According to r2SCAN+rVV10, TlSe-type In0.5Ga0.5Se has a volume-normalized absorption cross section of a small nanosphere in water (400–700 nm) of 8.2 μm²/μm³ and a volume-normalized absorption cross section of a small nanosphere in water (700–1350 nm) of 4.3 μm²/μm³.